Simulation summary

Task: estimate the r2SCAN shifted to the HSE06 gap result for CrGaMg2N4 (Pmn2_1, orthorhombic).
Answer: calculated onset above band gap 0.22 eV, onset of direct absorption at 10 per μm 2.24 eV, direct absorption at 589 nm 0.00 per μm and efficiency of an ideal solar cell 0.5 μm thick by direct absorption 14.4 %

Q: What does r2SCAN shifted to the HSE06 gap + SOC give for Sr8Bi5Cl (I-4)?
A: The calculated onset above band gap is 0.24 eV, the onset of direct absorption at 10 per μm is 1.65 eV, the direct absorption at 589 nm is 29 per μm and the efficiency of an ideal solar cell 0.5 μm thick by direct absorption is 12.0 %.

Task: estimate the r2SCAN+rVV10 shifted to the HSE06 gap result for SnTl2As2Se6 (P-3, trigonal).
Answer: calculated onset above band gap 0.26 eV, onset of direct absorption at 10 per μm 1.65 eV, direct absorption at 589 nm 17 per μm and efficiency of an ideal solar cell 0.5 μm thick by direct absorption 25.0 %

Task: estimate the r2SCAN+U shifted to the HSE06 gap result for Li2NiNpO6 (P1).
Answer: calculated onset above band gap 0.18 eV, onset of direct absorption at 10 per μm 2.24 eV, direct absorption at 589 nm 2.0 per μm and efficiency of an ideal solar cell 0.5 μm thick by direct absorption 23.3 %